r²SCAN predicts that monoclinic In2S5(001) surface (P21/c) has an E_vac − E_VBM of 6.42 eV.